DFT results

When a neutral Sc vacancy in ScNiAl [P31m] (27-atom cell) is calculated with r²SCAN, the density of electronic states g(E) within roughly 0.4 eV on either side of the Fermi level is 0.651 states/eV per atom.
We ran GGA-PBEsol on neutral antisite I on the Mo sublattice in Mo3Se3I [No. 148] (simulation box of 28 atoms) and found that its density of electronic states g(E) within roughly 0.4 eV on either side of the Fermi level is 0.484 states/eV per atom.
When a neutral Pd vacancy defect in PdGeTe [No. 198] (simulation box of 24 atoms) is calculated with r2SCAN+rVV10, the density of electronic states g(E) within roughly 0.4 eV on either side of the Fermi level is 0.326 states/eV per atom.
When Al substituting for Co in Ti3NbRu3Co [Amm2] (1 in 4) is calculated with r²SCAN, the density of electronic states g(E) within roughly 0.4 eV on either side of the Fermi level is 0.462 states/eV per atom, the spin polarization near the Fermi level is 21.54 %, the total magnetization of the cell is 5.459 μ_B and the largest atomic spin magnetic moment is 1.667 μ_B.
When neutral antisite Co on the Ga sublattice in V2CoGa [No. 123] (simulation box of 32 atoms) is calculated with r2SCAN+rVV10, the density of electronic states g(E) within roughly 0.4 eV on either side of the Fermi level is 0.978 states/eV per atom.
We ran r²SCAN on a 2D sheet of Ti2ZrMoSe8 and found that its density of electronic states g(E) within roughly 0.4 eV on either side of the Fermi level is 0.271 states/eV per atom, its spin polarization near the Fermi level is 53.61 % and its largest atomic spin magnetic moment is 1.640 μ_B.
We ran r²SCAN on In6BiSb2Se3 [No. 12] and found that its density of electronic states g(E) within roughly 0.4 eV on either side of the Fermi level is 0.311 states/eV per atom, its VRH shear modulus G is 29.00 GPa, its isotropic Young's modulus in the Voigt–Reuss–Hill (VRH) scheme is 74.21 GPa, its frequency of the highest optical mode at Γ in the computed cell is 162.2 cm-1, its Poisson's ratio (Hill) is 0.280 and its polycrystalline P-wave velocity is 3.662 km s⁻¹.
We ran AM05 on a neutral Ga vacancy defect in Ti5InGa2 [No. 140] (simulation box of 32 atoms) and found that its density of electronic states g(E) within roughly 0.4 eV on either side of the Fermi level is 1.227 states/eV per atom.
We ran r2SCAN+D3(BJ) on an I-for-Te substitution in Sn3Te [No. 123] (site fraction 1/8) and found that its density of electronic states g(E) within roughly 0.4 eV on either side of the Fermi level is 0.432 states/eV per atom.
When a neutral In-on-Au antisite in Au2In3Sn [P-4m2] (24-atom cell) is calculated with r²SCAN, the density of electronic states g(E) within roughly 0.4 eV on either side of the Fermi level is 0.330 states/eV per atom.
When Ga substituting for Ge (next to 2 Ge and 6 Sc) in ScGe2 [Cmcm] (1 in 36) is calculated with r2SCAN+SOC, the density of electronic states g(E) within roughly 0.4 eV on either side of the Fermi level is 0.400 states/eV per atom.
We ran PBEsol+D3 on AgGe2AsP2 [No. 9] and found that its density of electronic states g(E) within roughly 0.4 eV on either side of the Fermi level is 0.146 states/eV per atom.
We ran GGA-PBEsol on a neutral Hf interstitial in Hf4Bi2AsP [No. 164] (simulation box of 32 atoms) and found that its density of electronic states g(E) within roughly 0.4 eV on either side of the Fermi level is 0.378 states/eV per atom.
We ran GGA-PBEsol on a Mo-for-W substitution (site 2 of 4) in W4Ni3 [No. 1] (site fraction 1/16) and found that its density of electronic states g(E) within roughly 0.4 eV on either side of the Fermi level is 0.909 states/eV per atom.
We ran r²SCAN on a neutral Sn vacancy defect in Nb5MoSn2 [No. 115] (simulation box of 32 atoms) and found that its density of electronic states g(E) within roughly 0.4 eV on either side of the Fermi level is 0.983 states/eV per atom.
We ran HSE on a neutral N vacancy defect (next to 2 Hf and 4 Zr) in HfZr3N2 [No. 164] (simulation box of 36 atoms) and found that its density of electronic states g(E) within roughly 0.4 eV on either side of the Fermi level is 0.526 states/eV per atom.
When Ga substituting for Zn in Sc4RhNi2Zn [R-3m] (1 in 4) is calculated with BEEF-vdW, the density of electronic states g(E) within roughly 0.4 eV on either side of the Fermi level is 0.719 states/eV per atom.
We ran LDA on Y6PSe3S2 [No. 12] and found that its density of electronic states g(E) within roughly 0.4 eV on either side of the Fermi level is 0.377 states/eV per atom.
When VMo2CrN4 [No. 156] is calculated with LDA, the density of electronic states g(E) within roughly 0.4 eV on either side of the Fermi level is 0.437 states/eV per atom.
We ran r²SCAN on Ga2Al6P6BiSb [No. 8] and found that its density of electronic states g(E) within roughly 0.4 eV on either side of the Fermi level is 0.074 states/eV per atom and its enthalpy of mixing ΔH_mix from the P3m1 end members GaAl3P3Sb and GaAl3P3Bi is 0.470 meV per atom.
We ran vdW-DF-cx on TaPt2S2Se4 [No. 156] and found that its density of electronic states g(E) within roughly 0.4 eV on either side of the Fermi level is 0.260 states/eV per atom.
When a neutral Cu vacancy defect (next to 6 Cu and 6 Pt) in Pt7Cu5 [No. 25] (simulation box of 36 atoms) is calculated with r²SCAN, the density of electronic states g(E) within roughly 0.4 eV on either side of the Fermi level is 0.727 states/eV per atom.
We ran vdW-DF3-opt1 on Ti3Cu2O [P4132] and found that its density of electronic states g(E) within roughly 0.4 eV on either side of the Fermi level is 0.954 states/eV per atom.
When Zr2Mn3Ge4 [Fmmm] is calculated with GGA-PBEsol, the density of electronic states g(E) within roughly 0.4 eV on either side of the Fermi level is 0.522 states/eV per atom, the spin polarization near the Fermi level is 12.10 % and the largest atomic spin magnetic moment is 2.080 μ_B.
We ran v2-sregTM on CsCl-type CoGa and found that its density of electronic states g(E) within roughly 0.4 eV on either side of the Fermi level is 0.606 states/eV per atom.
When a Si-for-Ga substitution (site 2 of 3) in HfRh4Ga3 [No. 123] (site fraction 1/12) is calculated with GGA-PBEsol, the density of electronic states g(E) within roughly 0.4 eV on either side of the Fermi level is 0.376 states/eV per atom.
When La4Sb3Bi [I4/mmm] is calculated with GGA-PBEsol, the density of electronic states g(E) within roughly 0.4 eV on either side of the Fermi level is 0.212 states/eV per atom.
We ran HISS on LaRh2P2 [No. 154] and found that its density of electronic states g(E) within roughly 0.4 eV on either side of the Fermi level is 0.439 states/eV per atom.
We ran r²SCAN on a P-for-Si substitution (site 1 of 10) in GeSi13C2 [No. 8] (site fraction 1/26) and found that its density of electronic states g(E) within roughly 0.4 eV on either side of the Fermi level is 0.114 states/eV per atom.
We ran r²SCAN on La5Ag4Zn [No. 123] and found that its density of electronic states g(E) within roughly 0.4 eV on either side of the Fermi level is 0.951 states/eV per atom.
We ran HSE on a neutral Ni vacancy defect (next to 4 Al, 3 Ni and 4 Ta) in Ta2NbNi3Al6 [No. 8] (simulation box of 36 atoms) and found that its density of electronic states g(E) within roughly 0.4 eV on either side of the Fermi level is 0.476 states/eV per atom.
When Ti2RuPt5 [Pbam] is calculated with GGA-PBEsol, the density of electronic states g(E) within roughly 0.4 eV on either side of the Fermi level is 0.518 states/eV per atom.